## CH3CHNCH3 on Al/Ir-terminated IrAl(110)
optB88-vdW//rev-vdW-DF2 results
remark: the same calculation in rev-vdW-DF2 missed its lab check on binding energies
harmonic Gibbs free energy of adsorption at 10 Pa and 200 °C: 0.01 eV
harmonic Gibbs free energy of adsorption at 10 Pa and 300 °C: 0.30 eV
harmonic Gibbs free energy of adsorption at 10 Pa and 400 °C: 0.60 eV

## Ir(hfac)(CO)2 adsorbed on Ir(111), hfac: hexafluoroacetylacetonate
rev-vdW-DF2 results
remark: this method missed its lab check on binding energies
harmonic Gibbs free energy of adsorption at 10 Pa and 200 °C: -1.34 eV
harmonic Gibbs free energy of adsorption at 10 Pa and 300 °C: -1.02 eV
harmonic Gibbs free energy of adsorption at 10 Pa and 400 °C: -0.70 eV